Calculations on a 6-layer stack of BN in Ab Ca Bc Ca Ab Bc stacking (sites lettered from the bottom, anions in capitals) with rev-vdW-DF2 with spin-orbit coupling (remark: not checked against measurements) yield a layer-resolved VBM weight (layer 6, numbered bottom to top) of 0.00 %, a vacuum-aligned CBM at M (top-side vacuum reference) of -1.603 eV, a share of the CBM partial charge density in layer 1 from the bottom of 1 %, a share of the CBM partial charge density in layer 2 from the bottom of 2 %, a share of the CBM partial charge density in layer 3 from the bottom of 7 % and a share of the CBM partial charge density in layer 4 from the bottom of 20 %.